With PBE+U, we obtain for Sr₂MnBiO₆ (Fm3̄m) a length of lattice vector a of 8.207 Å.

With PW91, we obtain for SrAl2PbO6 (P4/mmm) (at 16 GPa) an average volume per atom of 10.2 Å^3/atom.

With SevenNet-l3i5 (machine-learned potential), we obtain for KLaSn₂O₆ (P4/mmm) (biaxial ε∥ = +1%, (001) plane) an E(ε) − E(0) of 2.448 meV per atom and an average in-plane stress (σxx + σyy)/2 (tensile > 0) of 2.797 GPa.

With PBEsol, we obtain for Zn₃SeTe₂ (P3m1) a calculated direct band gap of 0.635 eV.